Calculated properties

With DFT (PBEsol), we obtain for GaCo2Ge (space group Fm-3m, cubic) (+3% biaxial strain parallel to (001)) a calculated band gap Eg of 0.00 eV.

With DFT (PBEsol), we obtain for AuIr2Y3 (space group P4/mmm, tetragonal) (remark: doubtful) a λe-ph of 0.260.

With r2SCAN meta-GGA, we obtain for SnHfO4 (space group C2/c, monoclinic) (-0.75% biaxial strain parallel to (100)) a unit-cell parameter a of 6.836 Å, a lattice parameter b of 10.47 Å, a unit cell dimension c of 5.009 Å, a crystal density of 8.921 g/cc, an avg. NN distance rNN of 2.021 Å and a minimum first-shell coordination distance d_min of O of 1.983 Å.

Calculations on Li2BaSrSb2 (space group P-3m1) with SevenNet-l3i5 (machine-learned potential) yield an E_form of -0.96 eV atom⁻¹.

Calculations on ordered Ga0.25Al0.75P0.25As0.75 (space group Cm, monoclinic) (constrained to the GaAl3PSb3 lattice) with r2SCAN meta-GGA yield a lowest zone-centre optic mode frequency (negative when imaginary) of 81.84 cm-1.

Calculations on HgPb6STe6 (space group R3m, rhombohedral) with MACE-MPA-0 (machine-learned potential) (remark: without LO-TO splitting) yield a highest optical phonon frequency at Γ of 204 cm-1.

With DFT (PBEsol), we obtain for BeMgSe2 (space group I-42d, tetragonal) an average electronic part of the relative permittivity of 5.526, a polarization-averaged long-wavelength refractive index of 2.351 and an optical anisotropy Δn (ne − no) of -0.010.

With PET-OMat-S (machine-learned potential), we obtain for NbO (space group Pm-3m) (+1% uniaxial strain along [111]) (remark: without LO-TO splitting) a highest optical phonon frequency at Γ of 493 cm-1.